In4GaAs2Sb3 [I-4m2], (100) surface, 8.9 Å film
functional: HSE06 hybrid DFT
conduction band minimum below the vacuum level: 3.81 eV

silver, (311) surface plane, 12.2 Å film
functional: DFT-LDA
remark: doubtful: it includes the strain energy of another functional's geometry
surface formation energy: 1.31 J m⁻²
measured: Ag (Fm-3m): mean surface energy 1.13 J/m² (solid-vapor)

Ti2Ni2Cu2InAl [P-4m2], W substituting for Ti (14-fold site), 1 in 8
functional: BEEF-vdW
remark: doubtful: it includes the strain energy of another functional's geometry
energy of substitution: 1.92 eV

WMo₂S₅Te [P3m1], As_{Te}, 1 in 7
functional: rVV10
energy of substitution: 0.05 eV

Ba2AgSbO6 [I4/m]
functional: TM
average volume per atom: 14.5 Å^3/atom

wolframite-type indium vanadate [P2/c], Ge_{In}, 1 in 4
functional: DFT-LDA
cell spin magnetic moment: 1 μB
largest single-site spin moment (m_max): 0.982 μB

Mn2Ga2Sn, (0001) film, about 15 Å thick (on the ordered crystal's own axes)
functional: rev-vdW-DF2
net magnetic moment μ: 0.97 μB per atom

GdNi₃PdIn [R3m]
functional: HISS
net magnetic moment μ: 1.56 μB per atom

YURh4B4C2 [Cmmm]
functional: PET-OMat-S (machine-learned potential)
polycrystalline shear wave velocity: 2.400 km/s
θD^el: 349.2 K

TiTaNbIr [F4̄3m], (110) surface plane, 6.7 Å film
functional: BLYP
WF: 4.05 eV

Ag₄Al₃ [I4mm]
functional: mBEEF
D(E) averaged from about 0.4 eV below to about 0.4 eV above EF: 0.318 states/eV per atom

SrZrPt₂, (110) slab, about 10 Å thick (on the ordered crystal's own axes)
functional: HSE06 hybrid DFT
WF: 2.99 eV